First-principles data

| compound | space group | case | functional | remark | result |
|---|---|---|---|---|---|
| KYF4 (potassium yttrium tetrafluoride) | R-3m | (11-20) facet, 10.1 Å slab | DFT-LDA | - | computed band gap 6.55 eV |
| SrAl2Si2 | P-3m1 | (11-20) facet, 10.4 Å slab | WC | doubtful: it includes the strain energy of another functional's geometry | surface energy 0.91 J m⁻² |
| Cd3ZnS2Se2 | P3m1 | substitutional Ga on the Zn site, 1/4 substitution | r2SCAN meta-GGA | doubtful: the moment doesn't fit the electron count, so bands are partly filled on this k-mesh | cell spin magnetic moment 0.674 μB; maximum atom-resolved spin moment 0.183 μB |
| Cd3SnS4 | Cmmm | As substituting for S (next to 4 Cd and 2 Sn), 6.25% As | revPBE | doubtful: the average over energy may be far from the value at the Fermi level itself, and can even change the other way | mean density of states in a window of roughly ±0.4 eV centred on E_F 0.155 states/eV per atom |
| GdLi | Pm-3m | - | r2SCAN+D4 | - | volume 26.4 A^3/atom |
| WMo3Se2Te6 | Imm2 | substitutional As on the Se site, 1/4 substitution | rVV10 | - | energy of substitution 1.14 eV |
| TaOs2Al | Fm-3m | - | DFT (PBEsol) | - | volume 14.7 A^3/atom |
| TaTi3Si4 | Pmmm | neutral Ta-on-Ti antisite defect (site 2 of 3), 32-site supercell, all Δμ = 0 relative to the elemental phases | DFT (PBEsol) | - | defect formation energy 0.64 eV |